DFT results

formula	case	functional	remark	ETS relative to the separated reactants [eV]	inhibitor-induced shift in transition-state energy (inhibited minus uninhibited surface, each at its best site) [eV]
amorphous HfO2 with 6.7 OH per nm²	reaction O-H* + Hf(NMe2)4 → O-Hf(NMe2)3* + HNMe2 (Hf(NMe2)4 = tetrakis(dimethylamido)hafnium) at a full inhibitor layer of 1,2-ethanedithiol (bound by ethanedithiol + OH* → C2H5S2* + H2O; 3.3 per nm²), less one molecule per cell,, 1.19 nm² cell	HSE06-D3(BJ)//r2SCAN+rVV10	not checked against measurements; from a constrained structure, not a true saddle; one patch of a glass that a learned potential made	-1.59	0.46